underdense amorphous InGaZnO4 of density 4.75 g/cm³, O atom (neighbours Ga at 1.87 Å (which has 3 O), Zn at 1.93 Å (4 O), In at 2.19 Å (5 O), In at 2.63 Å (4 O); 2.85 Å from the defect) at an O vacancy (charge +1; the missing O was bonded to 2 In and 1 Ga; nearest metals Ga at 1.8 Å, In at 2.1 Å, Zn at 3.3 Å, In at 3.5 Å and In at 3.7 Å)
functional: HSE06 on r²SCAN geometries
remark: not checked against measurements; a learned potential made the glass; this form is never the stable one in HSE06
¹⁷O isotropic hyperfine coupling constant: -97.0 MHz
oxygen-17 principal hyperfine parameter A of smallest magnitude: -79.0 MHz
principal value of A(¹⁷O) with the second-largest magnitude: -80.0 MHz
principal value of A(¹⁷O) with the largest magnitude: -133 MHz

amorphous Ga2O3, O atom (neighbours Ga at 1.78 Å (which has 4 O), Ga at 1.89 Å (4 O), Ga at 1.91 Å (4 O); 2.06 Å from the defect) at an O vacancy (charge +1; the missing O was bonded to 3 Ga; nearest metals Ga at 1.7 Å, Ga at 1.7 Å, Ga at 2.5 Å, Ga at 3.1 Å and Ga at 3.1 Å)
functional: HSE06 on r²SCAN geometries
remark: not checked against measurements; a learned potential made the glass; this form is never the stable one in HSE06
¹⁷O isotropic hyperfine coupling constant: -63.6 MHz
oxygen-17 principal hyperfine parameter A of smallest magnitude: -53.9 MHz
principal value of A(¹⁷O) with the second-largest magnitude: -54.2 MHz
principal value of A(¹⁷O) with the largest magnitude: -82.6 MHz